1. LuRbPo2 [R-3m]: DFT-HSE06 a-axis lattice constant 4.557 Å, c-axis lattice parameter 26.12 Å, volumetric mass density 7.192 g/cm3, mean nearest-neighbor separation 3.290 Å, mean bond length at the Lu site for 6-fold coordination 3.148 Å
2. intermetallic IrSn [P-3m1], Fe incorporated on the Sn sublattice, 1 of 18 replaced: DFT-HSE06 (remark: doubtful) net spin magnetic moment per cell 4.623 μB
3. barium copper selenide (BaCu4Se3) [Cmcm], Bi incorporated on the Se sublattice (6-fold site), 1 of 12 replaced: N12 (remark: doubtful: it includes the strain energy of another functional's geometry) ΔE_sub 1.6 eV
4. intermetallic NbCo2Al3 [P4/mmm]: MS-PBEl density of states N(E) averaged over approximately E_F ± 0.2 eV 0.493 states/eV per atom
5. intermetallic ZrCuSn(11-20) surface [P-6m2], 6.6 Å thick: HISS (remark: doubtful: it includes the strain energy of another functional's geometry) E_surf 1.6 J/m^2
6. intermetallic HfPd8Al2 [Immm], neutral native Hf interstitial, supercell size: 33 atoms: TM density of states N(E) averaged over approximately E_F ± 0.4 eV 0.310 states/eV per atom
7. lithium tin bromide (LiSnBr3) [P2_1/m], (010) face, 6.5 Å thick: DFT-HSE06 theoretical minimum direct band gap 3.131 eV
8. Sr2SbBr [I4_1/amd]: DFT (LDA) lowest ω_opt(Γ) (< 0 if imaginary) 50.13 cm^-1
9. intermetallic RhNi3Al4 [P4/mmm]: N12 density of states N(E) averaged over approximately E_F ± 0.4 eV 0.452 states/eV per atom
10. Cd3Mg2S3Se2 [Cm], P incorporated on the S sublattice (next to 1 Cd and 3 Mg), 1 of 9 replaced: BEEF-vdW (remark: doubtful: it includes the strain energy of another functional's geometry) ΔE_sub 3.0 eV
11. Zn6Rb12PTe11 [P1]: DFT-PBEsol largest single-site spin moment (m_max) 0.384 μB
12. sodium copper fluoride (NaCuF3) [Pnma]: r2SCAN+D4 magnetization M 0.2 μB per atom